Q: What does HSE06 hybrid DFT give for Se replacing P in BaScP2O8 (space group No. 164) (site fraction 1/6)?
A: The mean density of states in a window of roughly ±0.4 eV centred on E_F is 0.465 states/eV per atom.

Q: What does r²SCAN-L give for Rb2KPdF6 (rubidium potassium palladium fluoride) (space group No. 87)?
A: The mean density of states in a window of roughly ±0.4 eV centred on E_F is 0.304 states/eV per atom.

Q: What does AM05 give for a neutral Ni vacancy (next to 4 Fe and 8 Ni) in Fe4Co4Ni5 (space group I4/m) (26-atom cell)?
A: The mean density of states in a window of roughly ±0.4 eV centred on E_F is 0.985 states/eV per atom, the near-E_F spin polarization is -59.52 %, the total spin magnetic moment of the cell is 40.73 μ_B and the maximum spin magnetic moment on a single atom is 2.795 μ_B.

Task: estimate the DFT (PBEsol) result for W replacing Y in YB6 (yttrium boride) (space group No. 221) (site fraction 1/4).
Answer: mean density of states in a window of roughly ±0.4 eV centred on E_F 0.185 states/eV per atom

Q: What does HSE06 hybrid DFT give for the Mg-Mn-Pd compound MgMn2Pd5 (space group No. 139)?
A: The mean density of states in a window of roughly ±0.4 eV centred on E_F is 0.218 states/eV per atom and the maximum spin magnetic moment on a single atom is 4.429 μ_B.

Task: estimate the HSE06+D3(BJ) result for Nb2W2S7Te (space group No. 156).
Answer: mean density of states in a window of roughly ±0.4 eV centred on E_F 0.385 states/eV per atom

Task: estimate the optB88-vdW result for Sc replacing Y (next to 2 Ir and 4 Te) in Y4IrTe3 (yttrium iridium telluride) (space group No. 65) (site fraction 1/16).
Answer: mean density of states in a window of roughly ±0.4 eV centred on E_F 0.634 states/eV per atom

Task: estimate the HSE06 hybrid DFT result for RuCo2Ni3Al6 (space group I4mm).
Answer: mean density of states in a window of roughly ±0.4 eV centred on E_F 0.172 states/eV per atom, near-E_F spin polarization 13.39 % and maximum spin magnetic moment on a single atom 1.423 μ_B

Q: What does MS-PBEl give for Al replacing Pd (4-fold site) in Fe2P-type Pd2Ge (8.33% Al doping)?
A: The mean density of states in a window of roughly ±0.4 eV centred on E_F is 0.281 states/eV per atom.

Task: estimate the r2SCAN meta-GGA result for B1 GaSb.
Answer: mean density of states in a window of roughly ±0.4 eV centred on E_F 0.517 states/eV per atom

Task: estimate the HSE06 hybrid DFT result for Pt replacing Ni (4-fold site) in Y-Ir-Ni-Ga compound Y2IrNi3Ga4 (space group No. 21) (site fraction 1/9).
Answer: mean density of states in a window of roughly ±0.4 eV centred on E_F 0.454 states/eV per atom

Task: estimate the DFT (PBEsol) result for a neutral vacant Pt site (5-fold site) in Ba-Pt-Ag-Sn compound Ba2Pt3AgSn4 (space group No. 115) (30 atoms per supercell).
Answer: mean density of states in a window of roughly ±0.4 eV centred on E_F 0.528 states/eV per atom

Q: What does DFT (PBEsol) give for the Ta-Nb-Cr compound Ta11NbCr4 (space group No. 221)?
A: The mean density of states in a window of roughly ±0.4 eV centred on E_F is 1.193 states/eV per atom and the mixing enthalpy with respect to Fm-3m Nb3Cr and Fm-3m Ta3Cr is -6.331 meV atom⁻¹.

Q: What does HSE06 hybrid DFT give for Au replacing Rh in Ir-Rh-Pt compound IrRh2Pt (space group No. 123) (site fraction 1/16)?
A: The mean density of states in a window of roughly ±0.4 eV centred on E_F is 0.847 states/eV per atom.

Q: What does DFT (PBEsol) give for Ga substituting for Al in TiTaAl2 (space group P4/mmm) (1 in 16)?
A: The mean density of states in a window of roughly ±0.4 eV centred on E_F is 0.610 states/eV per atom.

Q: What does DFT-LDA give for Ge replacing In in Ag-In compound Ag3In (space group No. 12) (site fraction 1/8)?
A: The mean density of states in a window of roughly ±0.4 eV centred on E_F is 0.314 states/eV per atom.

Task: estimate the HISS result for the Co-Cu-Sn compound CoCu5Sn6 (space group No. 148).
Answer: mean density of states in a window of roughly ±0.4 eV centred on E_F 0.319 states/eV per atom

Task: estimate the r²SCAN+SOC result for I replacing Te (site 2 of 3) in Sc3SiTe2 (space group No. 12) (site fraction 1/12).
Answer: mean density of states in a window of roughly ±0.4 eV centred on E_F 0.430 states/eV per atom

Task: estimate the DFT (PBEsol) result for Sc3RuGa2Al2Zn (space group No. 38).
Answer: mean density of states in a window of roughly ±0.4 eV centred on E_F 0.684 states/eV per atom, isotropic shear modulus μ (Hill approximation) 52.31 GPa, E_VRH 134.3 GPa, highest Γ-point phonon frequency of the simulation cell 358.7 1/cm, mixing enthalpy with respect to P-62m Sc3RuGa2Al3 and P-62m Sc3RuGa2Zn3 -0.142 meV atom⁻¹ and VRH Poisson's ratio 0.283

Task: estimate the r2SCAN meta-GGA result for the Hf-Rh-Zn-Ga compound HfRh4Zn2Ga (space group No. 123).
Answer: mean density of states in a window of roughly ±0.4 eV centred on E_F 0.229 states/eV per atom

Task: estimate the OFR2 result for a neutral vacant Pt site in Sr-Pt-Pd compound Sr2PtPd3 (space group No. 166) (24 atoms per supercell).
Answer: mean density of states in a window of roughly ±0.4 eV centred on E_F 0.441 states/eV per atom

Q: What does MGGAC give for Mn replacing Ti in Ti-Cu compound TiCu5 (space group No. 216) (site fraction 1/4)?
A: The mean density of states in a window of roughly ±0.4 eV centred on E_F is 0.544 states/eV per atom, the near-E_F spin polarization is -0.71 % and the maximum spin magnetic moment on a single atom is 4.219 μ_B.

Q: What does rMS-RPBEl give for Zr3Ta2Ti3Si8 (zirconium tantalum titanium silicide) (space group No. 6)?
A: The mean density of states in a window of roughly ±0.4 eV centred on E_F is 0.465 states/eV per atom.

Q: What does r²SCAN-L give for Al replacing Si (site 4 of 7) in GeSi7C7Sn (space group No. 156) (site fraction 1/21)?
A: The mean density of states in a window of roughly ±0.4 eV centred on E_F is 0.070 states/eV per atom.